dried a-SiO2 with strained, exposed Si atoms and 1.4 free OH groups per nm², N atom (in C9H24N3Zr; bonded to 2 C and Zr; N-C 1.45 to 1.47 Å, N-Zr 2.12 Å) of reacted Zr(NEtMe)4 (split into C9H24N3Zr (on O and Si) and C3H8N (on Si)), coverage = 0.69/nm2 | r²SCAN+rVV10 (remark: one small patch, and a learned potential made the glass; the surface is metastable, as it has a lower form; other products may be lower) | z coordinate relative to the highest non-hydrogen atom of the slab without adsorbate 1.4 angstrom